Simulation summary

Crystal & Space group & System & Method & Remark & net magnetic moment μ [Bohr magnetons per atom] \\
\hline
wolframite-type FeMoO4(0 0 1) surface & P2/c, monoclinic & film thickness 9.8 Å & DFT-r2SCAN & - & 0.67 \\
EuHgPb (10$\bar{1}$0) & P6$_{3}$mc & 17.2 Å thick layer & DFT-PBEsol & - & 2.36 \\
Co$_{4}$PtNi$_{3}$ (11$\bar{2}$0) & R3m & 6.3 Å thick layer & DFT-r2SCAN & - & 1.30 \\
Mn$_{3}$Ge (10$\bar{1}$1) & P6$_{3}$/mmc & 15.0 Å thick layer & DFT-PBEsol & doubtful & 0.94 \\
Ti5VIr6 & Immm & (001) surface, 12.1 Å film & vdW-DF-cx & - & 0.09 \\
Sc$_{2}$TiZn$_{6}$ & P6/mmm & - & DFT-r2SCAN & - & 0.15 \\
TiCoRhAl & I$\bar{4}$m2 & - & DFT-PBEsol & - & 0.20 \\
VSn$_{4}$Se$_{10}$ & C2/m & - & r²SCAN+D3(BJ) & - & 0.07 \\